Calculated properties

amorphous In-Ga-Zn oxide (In:Ga:Zn = 4:2:3), H atom (neighbours In at 1.89 Å (which has 4 O), In at 1.91 Å (4 O); nearest O at 2.78 and 2.85 Å) at an O vacancy holding one H (charge 0; as H on metal; the missing O was bonded to 3 In; nearest metals In at 2.1 Å, In at 2.2 Å, In at 2.3 Å, Ga at 3.0 Å and Zn at 3.4 Å) | LAK on r2SCAN geometries (remark: a learned potential made the glass; it may ionize in a larger cell; this form is never the stable one in HSE06) | site-projected s spin magnetisation (PAW sphere): 0.007 electrons
bond scission of adsorbed SiHF₃ that gives SiHF₂* and F* on rhodium (100) | rev-vdW-DF2 (remark: this method missed its lab check; it probably has a faster way to split; DFT didn't follow the whole path) | activation energy from the adsorbed reactant: 0.73 eV | transition-state energy referenced to the vapour-phase reactant: 0.52 eV
amorphous multicomponent oxide with In, Ga and Zn cations in a mole ratio of 1:3:6, O atom (bonded to 1 In and 3 Zn at 1.94 to 2.12 Å), defect-free, quenched sample 5 | DFT-r2SCAN (remark: such values missed their lab check; a learned potential made the glass) | ¹⁷O quadrupole coupling constant (C_Q): -1.81 MHz | electric field gradient asymmetry parameter: 0.23
reactant complex of the gas-phase ligand exchange TaCp(CO)4 + Al(CH3)3 → Ta(CH3)(CO)4 + Al(CH3)2Cp, singlet | r2SCAN-D4//ωB97X-D3(BJ) (remark: not checked against measurements) | enthalpy change from the free reactants at 298 K: -35.5 kJ/mol
ferroelectric orthorhombic hafnium(IV) oxide, Y-Y pair (YHf–YHf), in its lowest form at each charge | DFT-HSE06 (remark: not checked against measurements) | minimum principal component of the elastic dipole tensor for q = 0 (positive = expansive): 18.1 eV | intermediate eigenvalue of the elastic dipole tensor in charge state 0 (positive for lattice expansion): 28.1 eV | maximum eigenvalue of the elastic dipole tensor Pij for q = 0 (positive = expansive): 30.9 eV
amorphous multicomponent oxide with In, Ga and Zn cations in a mole ratio of 2:3:1, O atom (bonded to 1 In, 2 Ga and 1 Zn; 2.80 Å from the defect) at an O vacancy holding one H (charge +1; as H on metal; the missing O was bonded to 2 In and 1 Ga; nearest metals Ga at 1.9 Å, In at 1.9 Å, In at 2.5 Å, Ga at 2.9 Å and Zn at 3.0 Å) | HSE06 on r2SCAN geometries (remark: such values missed their lab check; a learned potential made the glass) | ¹⁷O quadrupole coupling constant (C_Q): 3.30 MHz
α-Al2O3 (R-3c), C on O's site next to Hf on Al's site, charge +1 | DFT-r2SCAN | Bader atomic charge at a single O site (distance to defect centre: 3.6 Å): -1.68 e | mean QTAIM charge q(O) of 2 atoms 3.7 Å from the centre of the defect: -1.67 e | Bader atomic charge at a single O site (distance to defect centre: 4.3 Å): -1.67 e | Bader atomic charge at a single O site (distance to defect centre: 4.6 Å): -1.67 e | Bader atomic charge at a single O site (distance to defect centre: 5.4 Å): -1.67 e
cubic diamond (carbon), Mg-vacancy complex (MgC–VC), charge +1, spin 3/2, about C2h symmetry, nucleus: Mg with 6 C at 2.09 to 2.10 Å, part of the defect, 2.1 Å from the atom with the most spin | DFT-HSE06 (remark: a state with opposed spins is lower; the ground state is unsure) | e²qQ/h for ²⁵Mg: -26.7 MHz | asymmetry parameter η: 0.02 | net spin within the atom's Voronoi cell: 0.154 electrons | l = 0 projected spin population in the atom's PAW sphere: -0.011 electrons | l = 1 component of the spin population in the atom's PAW sphere: 0.056 electrons | integrated d spin density inside the atomic PAW sphere: 0.029 electrons
Sr-substituted Pbca Hf₀.₅Zr₀.₅O₂ (antipolar orthorhombic), Sr/(all cations) = 3.12%, compensating O vacancy site fraction = 1.56%, clamped to the polar phase's (111) plane at +1% biaxial strain, in its own lowest orientation, one quasi-random Zr16Hf15SrO63 cell | DFT-r2SCAN (remark: not checked against measurements) | minimum pseudocubic lattice parameter: 5.071 Å | middle pseudocubic lattice parameter: 5.126 Å | long-axis lattice parameter of the pseudocubic cell: 5.292 Å
clean Si(001)-2×1, reaction Al(CH3)3(g) → Al(CH3)2* + CH3* (dissociative adsorption; the two halves go to neighbouring atoms of two dimers in one row) at whichever two nearby dimer atoms give the lowest path (bare Si and bare Si), 2.36 nm² cell | r2SCAN+rVV10 (remark: its k-points omit Γ, so the gap may be too wide) | ε_HOMO of the starting slab relative to the vacuum level: -5.35 eV | energy of the slab's lowest unoccupied state relative to the vacuum level before reaction: -4.77 eV
non-crystalline Ga-Zn oxide of metal composition Ga:Zn = 1:2, Ga atom (bonded to 4 O; 3.78 Å from the defect) at an O vacancy holding one H (charge -1; as H on metal; the missing O was bonded to 3 Ga; nearest metals Ga at 1.5 Å, Ga at 1.9 Å, Ga at 2.0 Å, Zn at 2.5 Å and Zn at 3.4 Å) | DFT-r2SCAN (remark: such values missed their lab check; a learned potential made the glass; it may ionize in a larger cell; metals trap two of the electrons, and in HSE06 such forms are almost never as stable as charge +1) | NQCC C_Q for Ga-71: -18.7 MHz | electric field gradient asymmetry parameter: 0.88
O at the Σ3 (112)[1-10] symmetric tilt grain boundary in bcc Ta, one solute atom per 0.80 nm² | DFT-PBEsol (remark: only its sign in r2SCAN was checked against measurements) | change in Griffith work of interfacial separation per solute atom (Rice-Wang, negative if embrittling), solute at the energetically preferred site on either fracture surface: -0.95 eV
non-crystalline Ga-Zn oxide of metal composition Ga:Zn = 1:1, Zn atom (bonded to 5 O; 2.69 Å from the defect) at an O vacancy (charge 0; the missing O was bonded to 2 Ga and 1 Zn; nearest metals Ga at 1.2 Å, Ga at 1.7 Å, Zn at 2.7 Å, Ga at 3.1 Å and Zn at 3.3 Å) | DFT-r2SCAN (remark: not checked against measurements; a learned potential made the glass; with the core hole its sign may differ) | initial-state zinc 1s core-electron binding energy minus its mean value in the film without defects: 0.67 eV | change in the atom's initial-state Zn 1s binding energy on introducing the defect: 0.51 eV
aqueous cleavage of the Si-Si bond of Si(NH2)3-SiH3 (a cluster model of silicon-rich nitride) by F⁻, 3 further explicit waters, etchant at 1 mol/L, associative path | ωB97M-V/SMD//B3LYP-D4 (remark: this method missed its lab check) | ΔG of the reactant complex vs. separated reactants (25 °C): 36.3 kJ/mol | G_rel of the 1st TS (forming Si–F bond, 25 °C, zero at separated reactants): 59.6 kJ/mol | relative Gibbs energy of intermediate 1 (adduct, 25 °C, separated reactants = 0): 48.7 kJ/mol | relative Gibbs energy of TS2 (Si-Si cleavage, 25 °C, separated reactants = 0): 53.0 kJ/mol | free energy of intermediate 2, with the bond cleaved and a new group on the centre, relative to the isolated reactants at 25 °C: 26.7 kJ/mol | ΔG‡ for H transfer via TS3 measured from the separated reactants at 25 °C: 53.4 kJ/mol
tetragonal rutile tin(IV) oxide, Cd dopant on a Sn site (CdSn), in its lowest form at each charge | DD-r2SCAN (remark: not checked against measurements) | (1−/2−) defect level above the top of the valence band: 1.87 eV | shift per unit pressure of the (-1/-2) defect level measured from the valence band edge, ET − EV: 28 meV/GPa | pressure coefficient of the energy separation from the (-1/-2) level up to the CBM: 26 meV/GPa
amorphous multicomponent oxide with In, Ga and Zn cations in a mole ratio of 1:2:1, Ga atom (bonded to 4 O at 1.80 to 1.94 Å), defect-free, quenched sample 6 | DFT-r2SCAN (remark: such values missed their lab check; a learned potential made the glass) | NQCC C_Q for Ga-71: -21.5 MHz | electric field gradient asymmetry parameter: 0.87
a free-standing (001) film of 6 cation layers cut from polar orthorhombic (Pca21) Hf0.5Zr0.5O2, polar axis c, Hf and Zr in alternate planes, with 2 H2O taken up on each face per 26 Å² cell, faces named by its polarization as cut | r2SCAN on r2SCAN+rVV10 geometries (remark: not checked against measurements; the film left that phase as it relaxed, and what it became depends on the search) | surface excess energy per unit area relative to the parent crystal and gaseous H₂O at 0 K, averaged over both sides: -0.201 J/m^2 | energy with respect to the bulk monoclinic (P21/c) phase and isolated H₂O at 0 K: 0.1 meV per cation
splitting of CHCHCCCH* into C₂H₂* + CHCC* on the mixed cobalt/silicon-terminated CoSi₂(110) surface | harmonic transition-state theory on optB88-vdW//rev-vdW-DF2 (remark: the same calculation in rev-vdW-DF2 missed its lab check on barriers; the surface itself rearranges) | log10 of the forward rate constant in s⁻¹ at 200 °C: -3.6 | log10 of the forward rate constant in s⁻¹ at 300 °C: -0.6 | log10 of the forward rate constant in s⁻¹ at 400 °C: 1.5
w-aluminium nitride, Co dopant on an Al site (CoAl), charge 0, spin 2, about Cs symmetry, nucleus: Al with 4 N at 1.89 to 1.90 Å, 3.11 Å from the atom with the most spin, mean of 2 alike | PBEsol on HSE06 geometries (remark: not a gapped ground state in this method; the sign means little, as η is near 1) | aluminum-27 nuclear quadrupole coupling eQV_zz/h: 1.30 MHz
Si-O bond breaking by F⁻(aq) in SiO₂ modeled as a Si(OSiH₃)F₂-OSiH₃ cluster, 3 further explicit waters, etchant at 1 mol/L, an alternative to the lowest path found, associative path | ωB97M-V/C-PCM//B3LYP-D4 (remark: this method missed its lab check) | Gibbs energy of activation at 25 °C taken as the largest increase from the reactants or any preceding minimum: 58.6 kJ/mol
Mo(110) covered by a half-monolayer O adlayer in threefold hollows, (2×1) periodicity, one impact of a neutral 50 eV Ar atom, incident along the normal, on a line that passes 0.72 Å from O 1.1 Å above the top and 0.97 Å from Mo 0.1 Å below the top, slab at 0 K, depths below the host's highest atom, negative above it | r2SCAN molecular dynamics (remark: one trajectory, not a mean) | instantaneous projectile kinetic energy (t = 0.8 fs): 50.01 eV | instantaneous projectile kinetic energy (t = 5 fs): 49.84 eV | instantaneous projectile kinetic energy (t = 9.2 fs): 48.28 eV | instantaneous projectile kinetic energy (t = 13.6 fs): 40.77 eV | instantaneous projectile kinetic energy (t = 18.5 fs): 28.04 eV | instantaneous projectile kinetic energy (t = 26 fs): 4.97 eV
reaction Cu(P(CH3)3)(acac)* → Cu(acac)* + P(CH3)3* on Al-terminated θ-CuAl2(001) precovered with 16.4 H per nm², 1.83 nm² cell, acac: acetylacetonate | rev-vdW-DF2 (remark: the saddle has no imaginary mode on a rigid slab; the surface itself rearranges; the layer rearranges into a higher form than its reference, and a lower one may exist; may include a further rebuilding of the surface) | copper-phosphorus distance in the activated complex (bond being broken): 3.11 Å | net Bader charge on the adsorbate in the activated complex: -2.81 e | ΔZPE‡ (forward): 0.00 eV
4H-SiC (P63mc), Be on Si's site, 4H polytype, charge -1, spin 1/2, on the hexagonal site of Si, about Cs symmetry, nucleus: C with 4 Si at 1.88 to 1.90 Å, 2.95 Å from the atom with the most spin | DD-PBE0 on HSE06 geometries | A_iso(¹³C): 10.2 MHz | dipolar ¹³C hyperfine coupling constant T (A∥ = a_iso + 2T): 4.36 MHz | net spin within the atom's Voronoi cell: 0.039 electrons
CuAu-I ordered In₀.₅Ga₀.₅As, Zn-vacancy pair (ZnGa–VAs), In and Ga in alternate (001) planes (the real alloy is mostly random), charge +2, atom: As with 1 Zn at 2.40 Å, 1 Ga at 2.45 Å and 2 In at 2.61 to 2.64 Å, 2.4 Å from the defect | DFT-r2SCAN | ground-state Bader charge of As: -0.71 e | Δq_Bader(As) relative to the pristine bulk: -0.02 e
orthorhombic GeAsSe (Pnna), B interstitial (Bᵢ) | r2SCAN+rVV10 | shortest B–As separation, defect charge 0: 2.05 Å | shortest B–As separation, defect charge -2: 2.05 Å | shortest B–As separation, defect charge -3: 2.07 Å
amorphous In-Ga oxide (In:Ga = 1:2), O atom (bonded to 2 In and 1 Ga; 2.83 Å from the defect) at interstitial H (charge -1; as H on metal; nearest metals Ga at 1.6 Å, Ga at 2.0 Å, Ga at 2.9 Å, Ga at 3.0 Å and In at 3.1 Å) | HSE06 on r2SCAN geometries (remark: such values missed their lab check; a learned potential made the glass; usually not the lowest form at this charge) | ¹⁷O quadrupole coupling constant (C_Q): 5.54 MHz
polar orthorhombic ZrO₂ (space group Pca2₁), (011) film at +2% biaxial strain, uniform polarization reversal with the polar and spacer layers swapping roles | DFT (LDA) (remark: not checked against measurements) | polarization reversal barrier: 46.1 meV per formula unit | switched charge density along c divided by two (Ps): 51.9 μC cm⁻²
clean Au(111) single-crystal surface, ordered monolayer of the carboxylic acid C12H24O2 (R-COOH → RCOO* + ½ H2, R = undecyl), 3.92 molecules per nm², 2 per cell | rev-vdW-DF2 (remark: this kind of calculation missed its lab check; such changes were mostly too negative; without the herringbone reconstruction) | work function change upon coating: -0.67 eV
cubic gold dialuminide (Fm-3m), suspended (110)-oriented film, 2.97 nm in thickness,, 14 atomic layers | RPBE on rescaled r2SCAN geometries | g(EF), electronic density of states per atom at the Fermi level: 0.348 states/(eV atom)
non-crystalline In-Ga oxide of metal composition In:Ga = 3:1, defect-free, quenched sample 5 | LAK ΔSCF on r2SCAN geometries (remark: such values missed their lab check; a learned potential made the glass) | Δ[EB(O 1s) − EB(In 3d)] (mean binding energies, relative to crystalline In₂O₃): -0.01 eV | avg. O 1s − Ga 2p BE separation shift (sample minus β-Ga₂O₃ crystal): -0.40 eV
α-quartz silicon(IV) oxide, Mg-Li pair (Mg_Si–Liᵢ), in its lowest form at each charge | DD-r2SCAN (remark: the supercell may bias an open shell's anisotropy; not checked against measurements) | biaxial strain coefficient of the formation energy, (001) plane, tensile strain positive, charge state q = 0: -118 meV/% | dE_f/dε for uniaxial stress ∥ [100] (ε > 0 in tension, q = 0, min. over orientations): -77 meV/% | strain derivative of the defect formation energy for uniaxial stress along [100] (tensile strain positive), charge state 0, maximum over defect orientations: -1 meV/%
gas-phase protolysis ScCp2Cl + N2H4 → Sc(NH2NH)Cp2 + HCl | collision-limit rate theory on PW6B95-D3(BJ)//ωB97X-D3(BJ) (remark: the same calculation in ωB97M-V missed its lab check on rates; no saddle was found, and the real rate may be far lower) | log10 of an upper limit on the rate constant (cm³ molecule⁻¹ s⁻¹) at 100 °C in the high-pressure limit: -23.0 | log10 of an upper limit on the rate constant (cm³ molecule⁻¹ s⁻¹) at 200 °C in the high-pressure limit: -20.4 | log10 of an upper limit on the rate constant (cm³ molecule⁻¹ s⁻¹) at 300 °C in the high-pressure limit: -18.6 | log10 of an upper limit on the rate constant (cm³ molecule⁻¹ s⁻¹) at 400 °C in the high-pressure limit: -17.4